formula, symmetry, system, method, remark, work function [eV]
monoclinic Sc2NiCu6, "C2/m, monoclinic", "(001) surface plane, 11.2 Å thin film", hybrid DFT (HSE06), -, 3.41
tetragonal Mg2Pd3Zn, "P4/mmm, tetragonal", "(110) surface plane, 8.4 Å thin film", DFT (LDA), -, 4.03
orthorhombic Y2PdAuAl4, "Amm2, orthorhombic", "(010) surface plane, 6.5 Å thin film", SCAN+rVV10, -, 4.17
orthorhombic CaMgCu, "Pbcm, orthorhombic", "(100) surface plane, 11.4 Å thin film", vdW-DF2, -, 1.86
Sc5Co, C2/m, "(100) surface, 20.3 Å film", DFT (r2SCAN), -, 3.17
monoclinic V5Se2S2, "C2/m, monoclinic", "(001) surface plane, 12.9 Å thin film", r2SCAN+D3(BJ), -, 3.73
rhombohedral InAu2Sb, "R-3m, rhombohedral", "(11-20) surface plane, 6.3 Å thin film", DFT (r2SCAN), doubtful: the cell's symmetry or starting geometry may have kept it from a lower structure, 4.76
CaZnGa3, -, "slab model of the (100) surface, t ≈ 8 Å, outermost Ca atoms replaced with Sr", DFT-PBEsol, -, 3.79
Sc5GeSe5, C2/m, "(100) surface, 5.7 Å film", DFT-PBEsol, -, 3.94
Hf4VC5, -, "slab model of the (001) surface, approximately 11 Å thick, {100} in cubic notation, with boron replacing the outermost carbon", DFT-PBEsol, -, 4.90
orthorhombic IrPTe, "Pmn2_1, orthorhombic", "(010) surface plane, 14.7 Å thin film", sX-LDA, -, 5.09
MgNi2Si2, -, "slab model of the (100) surface, ca. 11 Å thick, in the ordered crystal's own setting, outermost Mg sites occupied by In", mBEEF, -, 4.90